## CaH2S2 (P-3m1)
vdW-DF results
polycrystalline shear modulus in the Voigt-Reuss-Hill approximation: 9.47 GPa
VRH-averaged elastic modulus E: 24.33 GPa
elastic tensor component C11: 39.54 GPa
elastic tensor component C12: 21.93 GPa
elastic tensor component C13: 9.51 GPa

## Zn3ScInSe6 (R3)
SevenNet-0 (machine-learned potential) results
polycrystalline shear modulus in the Voigt-Reuss-Hill approximation: 14.44 GPa
VRH-averaged elastic modulus E: 37.59 GPa
elastic tensor component C11: 56.51 GPa
elastic tensor component C12: 29.72 GPa
elastic tensor component C13: 17.09 GPa
elastic tensor component C33: 47.68 GPa

## Ru₈Nb (I4/mmm)
PET-OMat-S (machine-learned potential) results
polycrystalline shear modulus in the Voigt-Reuss-Hill approximation: 127.9 GPa
VRH-averaged elastic modulus E: 331.1 GPa
elastic tensor component C11: 447.7 GPa
elastic tensor component C12: 144.7 GPa
elastic tensor component C13: 210.3 GPa
elastic tensor component C33: 392.0 GPa

## Ir2Ni4Al2C (P4/mmm)
MACE-MPA-0 (machine-learned potential) results
polycrystalline shear modulus in the Voigt-Reuss-Hill approximation: 81.54 GPa
VRH-averaged elastic modulus E: 217.1 GPa
elastic tensor component C11: 351.4 GPa
elastic tensor component C12: 134.9 GPa
elastic tensor component C13: 174.1 GPa
elastic tensor component C33: 269.1 GPa

## AgPtIn3 (P2/m)
PET-OMat-S (machine-learned potential) results
polycrystalline shear modulus in the Voigt-Reuss-Hill approximation: 18.61 GPa
VRH-averaged elastic modulus E: 51.15 GPa
isotropic Poisson ratio (VRH): 0.374
speed of sound (longitudinal, polycrystalline): 3.083 km s⁻¹
polycrystalline transverse sound velocity: 1.384 km s⁻¹
Debye temperature from elastic wave velocities: 165.6 K

## Zn₃MgS₃Se (Cm)
DFT-PBEsol results
polycrystalline shear modulus in the Voigt-Reuss-Hill approximation: 26.35 GPa
VRH-averaged elastic modulus E: 70.08 GPa
isotropic Poisson ratio (VRH): 0.330
speed of sound (longitudinal, polycrystalline): 5.131 km s⁻¹
polycrystalline transverse sound velocity: 2.585 km s⁻¹

## Ga₅P₂BiSb₂ (R3m)
SevenNet-0 (machine-learned potential) results
polycrystalline shear modulus in the Voigt-Reuss-Hill approximation: 16.70 GPa
VRH-averaged elastic modulus E: 44.48 GPa
elastic tensor component C11: 65.22 GPa
elastic tensor component C12: 31.36 GPa
elastic tensor component C13: 31.07 GPa
elastic tensor component C33: 80.55 GPa

## CaLaAgSSe2 (Cmcm)
PET-MAD-S 1.6 (machine-learned potential) results
polycrystalline shear modulus in the Voigt-Reuss-Hill approximation: 14.36 GPa
VRH-averaged elastic modulus E: 39.33 GPa
isotropic Poisson ratio (VRH): 0.370
speed of sound (longitudinal, polycrystalline): 3.651 km s⁻¹
polycrystalline transverse sound velocity: 1.659 km s⁻¹
Debye temperature from elastic wave velocities: 189.7 K

## Be₇HgS₆Se₂ (P3m1)
PET-OMat-S (machine-learned potential) results
polycrystalline shear modulus in the Voigt-Reuss-Hill approximation: 50.08 GPa
VRH-averaged elastic modulus E: 124.0 GPa
elastic tensor component C11: 143.4 GPa
elastic tensor component C12: 44.48 GPa
elastic tensor component C13: 38.00 GPa
elastic tensor component C33: 185.1 GPa

## PdNi6 (C2/m)
PET-OMat-S (machine-learned potential) results
polycrystalline shear modulus in the Voigt-Reuss-Hill approximation: 80.35 GPa
VRH-averaged elastic modulus E: 212.2 GPa
isotropic Poisson ratio (VRH): 0.320
speed of sound (longitudinal, polycrystalline): 5.668 km s⁻¹
polycrystalline transverse sound velocity: 2.914 km s⁻¹
Debye temperature from elastic wave velocities: 430.5 K

## AcLi₂NaP₂ (P-3m1)
PET-OMat-S (machine-learned potential) results
polycrystalline shear modulus in the Voigt-Reuss-Hill approximation: 40.04 GPa
VRH-averaged elastic modulus E: 94.34 GPa
elastic tensor component C11: 106.9 GPa
elastic tensor component C12: 24.72 GPa
elastic tensor component C13: 23.07 GPa
elastic tensor component C33: 86.28 GPa

## PbIrBaO₆ (P312)
SevenNet-l3i5 (machine-learned potential) results
polycrystalline shear modulus in the Voigt-Reuss-Hill approximation: 28.42 GPa
VRH-averaged elastic modulus E: 74.91 GPa
elastic tensor component C11: 134.5 GPa
elastic tensor component C12: 75.05 GPa
elastic tensor component C13: 43.16 GPa
elastic tensor component C33: 72.81 GPa

## AlZnIr₂ (Pm-3m)
MACE-MPA-0 (machine-learned potential) results
polycrystalline shear modulus in the Voigt-Reuss-Hill approximation: 109.8 GPa
VRH-averaged elastic modulus E: 284.4 GPa
maximum zone-centre vibrational frequency of the computational cell: 336.9 cm⁻¹
energy relative to the ordered Fm-3m structure: 9.985 meV per atom
isotropic Poisson ratio (VRH): 0.295
speed of sound (longitudinal, polycrystalline): 5.116 km s⁻¹

## ZnNiBa₆ (P-31c)
PET-OMat-S (machine-learned potential) results
polycrystalline shear modulus in the Voigt-Reuss-Hill approximation: 4.94 GPa
VRH-averaged elastic modulus E: 12.82 GPa
elastic tensor component C11: 20.08 GPa
elastic tensor component C12: 7.45 GPa
elastic tensor component C13: 6.25 GPa
elastic tensor component C33: 16.28 GPa

## Sc6UO12 (R-3)
MACE-MPA-0+D3(BJ) (machine-learned potential) results
polycrystalline shear modulus in the Voigt-Reuss-Hill approximation: 67.25 GPa
VRH-averaged elastic modulus E: 177.0 GPa
elastic tensor component C11: 249.8 GPa
elastic tensor component C12: 131.2 GPa
elastic tensor component C13: 103.7 GPa
elastic tensor component C33: 263.2 GPa

## HgCd₅S₄Se₂ (P3m1)
Stillinger-Weber (force field) results
polycrystalline shear modulus in the Voigt-Reuss-Hill approximation: 34.53 GPa
VRH-averaged elastic modulus E: 86.74 GPa
elastic tensor component C11: 108.0 GPa
elastic tensor component C12: 37.19 GPa
elastic tensor component C13: 32.76 GPa
elastic tensor component C33: 111.5 GPa

## SrBaNa₂B₂O₆ (C2/m), C2/m ordering, 60% unlike pairs
SevenNet-l3i5 (machine-learned potential) results
polycrystalline shear modulus in the Voigt-Reuss-Hill approximation: 26.73 GPa
VRH-averaged elastic modulus E: 70.70 GPa
maximum zone-centre vibrational frequency of the computational cell: 1243 cm⁻¹
energy relative to the ordered Cm structure: -2.896 meV per atom
isotropic Poisson ratio (VRH): 0.322
speed of sound (longitudinal, polycrystalline): 5.043 km s⁻¹

## Cu₃PdMg₂ (R-3m)
PET-OMat-S (machine-learned potential) results
polycrystalline shear modulus in the Voigt-Reuss-Hill approximation: 38.91 GPa
VRH-averaged elastic modulus E: 103.2 GPa
elastic tensor component C11: 157.8 GPa
elastic tensor component C12: 68.62 GPa
elastic tensor component C13: 69.18 GPa
elastic tensor component C33: 158.4 GPa

## C15 Cr₂Zr
MACE-MPA-0 (machine-learned potential) results
polycrystalline shear modulus in the Voigt-Reuss-Hill approximation: 38.22 GPa
VRH-averaged elastic modulus E: 107.4 GPa
elastic tensor component C11: 215.8 GPa
elastic tensor component C12: 176.2 GPa
elastic tensor component C44: 59.27 GPa
isotropic Poisson ratio (VRH): 0.406

## ZrTiPt10P2 (I4/mmm)
PET-MAD-S 1.6 (machine-learned potential) results
polycrystalline shear modulus in the Voigt-Reuss-Hill approximation: 68.28 GPa
VRH-averaged elastic modulus E: 183.4 GPa
elastic tensor component C11: 323.6 GPa
elastic tensor component C12: 118.2 GPa
elastic tensor component C13: 137.6 GPa
elastic tensor component C33: 319.7 GPa

## Sn₄Au₂Pd (R-3m)
PET-OMat-S (machine-learned potential) results
polycrystalline shear modulus in the Voigt-Reuss-Hill approximation: 10.35 GPa
VRH-averaged elastic modulus E: 29.69 GPa
elastic tensor component C11: 90.24 GPa
elastic tensor component C12: 79.33 GPa
elastic tensor component C13: 55.57 GPa
elastic tensor component C33: 109.9 GPa

## Ga₃MnSr (Pm-3m)
DFT (r2SCAN) results
polycrystalline shear modulus in the Voigt-Reuss-Hill approximation: 37.53 GPa
VRH-averaged elastic modulus E: 92.54 GPa
largest on-site spin moment: 2.426 Bohr magnetons
isotropic Poisson ratio (VRH): 0.233
speed of sound (longitudinal, polycrystalline): 4.419 km s⁻¹
polycrystalline transverse sound velocity: 2.607 km s⁻¹

## Mg₇Se₆Te (R3m)
SevenNet-l3i5 (machine-learned potential) results
polycrystalline shear modulus in the Voigt-Reuss-Hill approximation: 18.15 GPa
VRH-averaged elastic modulus E: 47.61 GPa
elastic tensor component C11: 72.74 GPa
elastic tensor component C12: 31.12 GPa
elastic tensor component C13: 25.32 GPa
elastic tensor component C33: 70.93 GPa

## Sb₂S₂Se (R3m)
PET-OMAD-S+D3(BJ) (machine-learned potential) results
polycrystalline shear modulus in the Voigt-Reuss-Hill approximation: 22.24 GPa
VRH-averaged elastic modulus E: 57.66 GPa
elastic tensor component C11: 84.47 GPa
elastic tensor component C12: 30.33 GPa
elastic tensor component C13: 35.25 GPa
elastic tensor component C33: 58.47 GPa